When Sn2Pb2STe2Se (#6) is calculated with r²SCAN+rVV10, the electron effective mass is 0.22 m_e.